r2SCAN on r2SCAN+rVV10 geometries run on α-cristobalite SiO₂(101) surface with 4.9 single silanol groups per nm², C atom (bonded to 3 H and C) of intact adsorbed AlH3(NEtMe2), coverage 0.61 per nm² finished: Bader atomic charge q(C) in the electronic ground state = -0.04 e, C Bader charge (core-hole state, incl. hole charge) = -1.12 e, number of electrons gained by the adsorbate on core-hole formation from Bader analysis, which overestimates the charge transfer = 0.05